Rh2Ta (space group Cmmm)
functional: PBEsol+DMFT
theoretical VBM–CBM gap: 0.00 eV

Co8Ir (space group I4/mmm), under 8 GPa
functional: PET-OMat-S (machine-learned potential)
volume per atom: 10.3 Å3/atom

Cs2HgRb2Sb2 (space group R-3m), (0001) plane strained biaxially by -1%
functional: RS-DDH
theoretical VBM–CBM gap: 1.61 eV

Ba2CoLaO6 (space group Fm-3m)
functional: MACE-MPA-0 (machine-learned potential)
modulus of rigidity (Hill average): 23.88 GPa
VRH Young's modulus: 66.64 GPa
isotropic Poisson ratio (VRH): 0.395
longitudinal sound velocity vl (polycrystalline): 4.688 km/s
polycrystalline shear wave velocity: 1.950 km/s
Debye temperature from elastic constants: 266.1 K

ordered Sn0.25Ge0.75Se0.75Te0.25 (space group Pm)
functional: rev-vdW-DF2
harmonic average of the effective mass of holes over crystal directions: 0.344 m₀

La4TaAs2Te (space group P2/m)
functional: r²SCAN
formation enthalpy: -0.87 eV per atom

MgRuCuZn (space group Pmmm)
functional: DFT-LDA
D(E) averaged from about 0.2 eV below to about 0.2 eV above EF: 0.423 states/eV per atom
average vF: 4.360 10⁵ m/s

Ni8AuCoSn2 (space group P3m1)
functional: DFT-LDA
net magnetic moment μ: 0.17 μB per atom

Cu2ErLaSi2 (space group P-3m1)
functional: GGA-PBEsol
D(E) averaged from about 0.2 eV below to about 0.2 eV above EF: 1.464 states/eV per atom
spin polarisation near the Fermi level: -80.53 %
largest atomic spin magnetic moment: 2.614 Bohr magnetons

Al8As3Sb5 (space group R3m)
functional: HSE
theoretical minimum vertical band gap: 1.167 eV

ordered LaTiHf0.5Zr0.5Pt2 (space group C222)
functional: r²SCAN
D(E) averaged from about 0.2 eV below to about 0.2 eV above EF: 0.768 states/eV per atom
modulus of rigidity (Hill average): 38.73 GPa
VRH Young's modulus: 105.2 GPa
isotropic Poisson ratio (VRH): 0.358
longitudinal sound velocity vl (polycrystalline): 4.045 km/s
polycrystalline shear wave velocity: 1.902 km/s

O11Sc2Si4 (space group P-1), +1.6% [100] uniaxial strain
functional: r²SCAN+rVV10
conduction-band effective mass: 1.41 m₀